Computed values

When the (10-1) surface of β-Sr2SiO4 in P21/c (ending in 2 O over O) is calculated with DFT-r2SCAN, the surface energy γ is 0.9 J m-2.